{"compound": "monoclinic Ge8S3Se3Te2", "space_group": "#8", "method": "rVV10", "harmonic average of the effective mass of holes over crystal directions [mₑ]": 0.752, "Hill-averaged shear modulus G_H [GPa]": 12.99, "Young's modulus (Voigt–Reuss–Hill average) [GPa]": 33.44, "isotropic Poisson ratio (VRH)": 0.287}
{"compound": "monoclinic Pb4S2SeTe", "space_group": "#12", "method": "DFT-r2SCAN", "remark": "doubtful", "harmonic average of the effective mass of holes over crystal directions [mₑ]": 0.144}
{"compound": "ScSbSe2Te", "space_group": "Cm", "system": "sheet, 1 layer", "method": "r²SCAN+rVV10", "harmonic average of the effective mass of holes over crystal directions [mₑ]": 0.471}
{"compound": "Mg4Zn4Te3Se5", "space_group": "P1", "method": "mBJ", "harmonic average of the effective mass of holes over crystal directions [mₑ]": 0.618}
{"compound": "Fr3OI", "space_group": "P63/mmc", "method": "DFT-HSE06", "remark": "doubtful", "harmonic average of the effective mass of holes over crystal directions [mₑ]": 4.436}
{"compound": "tetragonal Lu4SrBa5O10Te2", "space_group": "#107", "method": "DFT-r2SCAN", "remark": "doubtful", "harmonic average of the effective mass of holes over crystal directions [mₑ]": 0.718}
{"compound": "monoclinic PtSnO4", "space_group": "#12", "system": "freestanding sheet, 2-layer", "method": "rVV10", "harmonic average of the effective mass of holes over crystal directions [mₑ]": 2.032}
{"compound": "triclinic Be2GeSiAsP3", "space_group": "#1", "method": "DFT-PBEsol", "harmonic average of the effective mass of holes over crystal directions [mₑ]": 0.260, "Hill-averaged shear modulus G_H [GPa]": 63.80, "Young's modulus (Voigt–Reuss–Hill average) [GPa]": 154.8, "highest Gamma-point phonon wavenumber of the calculated cell [cm-1]": 608.3, "E_mix (ref. Be2GeSiP4 and Be2GeSiAs4, both I-4) [meV/atom]": 3.577, "isotropic Poisson ratio (VRH)": 0.213}
{"compound": "orthorhombic TaRb3Se3Te", "space_group": "#36", "method": "DFT-r2SCAN", "harmonic average of the effective mass of holes over crystal directions [mₑ]": 1.272}
{"compound": "monoclinic Au2RbCsSSe", "space_group": "#6", "method": "DFT-HSE06", "remark": "doubtful: two programs disagree under PBEsol", "harmonic average of the effective mass of holes over crystal directions [mₑ]": 0.464}
{"compound": "orthorhombic lanthanum aluminium oxide", "space_group": "#74", "method": "DFT-r2SCAN", "remark": "doubtful", "harmonic average of the effective mass of holes over crystal directions [mₑ]": 1.581}
{"compound": "AlSiTe", "space_group": "R-3m", "method": "r²SCAN+rVV10", "harmonic average of the effective mass of holes over crystal directions [mₑ]": 0.345}
{"compound": "monoclinic GaAl3In2P4As2", "space_group": "#5", "method": "r²SCAN+SOC", "harmonic average of the effective mass of holes over crystal directions [mₑ]": 0.259, "E_mix (ref. InAl2P2As and InGa2P2As, both Imm2) [meV/atom]": 3.579}
{"compound": "orthorhombic ZnBeTe2", "space_group": "#26", "method": "DFT-PBEsol", "harmonic average of the effective mass of holes over crystal directions [mₑ]": 0.321, "Hill-averaged shear modulus G_H [GPa]": 30.59, "Young's modulus (Voigt–Reuss–Hill average) [GPa]": 77.42, "isotropic Poisson ratio (VRH)": 0.266, "v_L (polycrystal) [km/s]": 4.175, "polycrystalline shear wave velocity [km/s]": 2.358}
{"compound": "monoclinic Sn5PbTe6", "space_group": "#12", "method": "DFT-r2SCAN", "remark": "doubtful: the gap is so narrow that the bands may be inverted", "harmonic average of the effective mass of holes over crystal directions [mₑ]": 0.038}
{"compound": "orthorhombic Ta2PbCdO7", "space_group": "#74", "method": "DFT-r2SCAN", "remark": "doubtful", "harmonic average of the effective mass of holes over crystal directions [mₑ]": 1.748}
{"compound": "hexagonal Ga4BaO7", "space_group": "#176", "method": "HISS", "harmonic average of the effective mass of holes over crystal directions [mₑ]": 1.381, "Hill-averaged shear modulus G_H [GPa]": 76.50, "Young's modulus (Voigt–Reuss–Hill average) [GPa]": 198.4, "C11 [GPa]": 272.2, "C12 [GPa]": 131.0, "C13 [GPa]": 89.26}
{"compound": "BiSeI", "space_group": "P21/m", "system": "sheet, 1 layer", "method": "rVV10", "harmonic average of the effective mass of holes over crystal directions [mₑ]": 0.978}
{"compound": "monoclinic InAgTeSe", "space_group": "#7", "method": "DFT-r2SCAN", "harmonic average of the effective mass of holes over crystal directions [mₑ]": 0.195, "E_mix (ref. AgInSe2 and AgInTe2, both Pna21) [meV/atom]": 8.591}
{"compound": "tetragonal Cs5HF4", "space_group": "#87", "method": "r²SCAN+D3(BJ)-ATM+SOC", "remark": "doubtful", "harmonic average of the effective mass of holes over crystal directions [mₑ]": 1.831}
{"compound": "CrGaSe3", "space_group": "P21/m", "system": "sheet, 1 layer", "method": "DFT-r2SCAN", "harmonic average of the effective mass of holes over crystal directions [mₑ]": 0.483, "highest spin moment of any atom [Bohr magnetons]": 3.047}
{"compound": "monoclinic AlScGaIn3P6", "space_group": "#5", "method": "MS0", "harmonic average of the effective mass of holes over crystal directions [mₑ]": 0.442, "E_mix (ref. In3GaAl2P6 and In3GaSc2P6, both C222) [meV/atom]": 2.413}
{"compound": "orthorhombic CaSrNH", "space_group": "#74", "method": "DFT-HSE06", "remark": "doubtful", "harmonic average of the effective mass of holes over crystal directions [mₑ]": 2.865}
{"compound": "monoclinic Cd3Zn3Mg4Se8Te2", "space_group": "#8", "method": "DFT-PBEsol", "harmonic average of the effective mass of holes over crystal directions [mₑ]": 0.434, "E_mix (ref. Mg2Zn3Se4Te and Mg2Cd3Se4Te, both R3m) [meV/atom]": 1.003}